First-principles data

| compound | space group | experiment | functional | result |
|---|---|---|---|---|
| K2NiF4-type Ca2GeO4 | - | density = 4.42 g/cm³ (K2NiF4 type, 298 K, X-ray density, X-ray powder diffraction) | r2SCAN0 | calculated minimum direct band gap 7.14 eV; D_calc 4.50 g/cc; decomposition energy ΔEd (compound minus competing phases) 97 meV/atom |
| MgAl2Te4 (magnesium aluminum telluride) | I-4 | - | HSE06 | calculated energy band gap 2.98 eV |
| La3Pt8Ga3 | C2/m | - | r²SCAN | formation energy -1.07 eV per atom |
| Ni2MnTe3 (nickel manganese telluride) | P63/mmc | - | r2SCAN+rVV10 | formation energy -0.26 eV per atom |
| Y2GaAs | Cmcm | - | r²SCAN | minimum over directions of the phonon-limited resistivity ρ at 300 K (r2SCAN, with SOC correction if any) 27.75 μΩ cm |
| La8Nb7VO32 (lanthanum niobium vanadium oxide) | P2 | - | r2SCAN+rVV10 | D_calc 5.84 g/cc; decomposition energy ΔEd (compound minus competing phases) 4 meV/atom; cohesive energy of the solid 7.14 eV per atom |
| β-SnS(010) surface | - | - | r2SCAN+rVV10 | surface formation energy 0.26 J m-2 |
| CsTlCaO3 (cesium thallium calcium oxide) | Cmcm | - | r²SCAN | formation energy -1.78 eV per atom |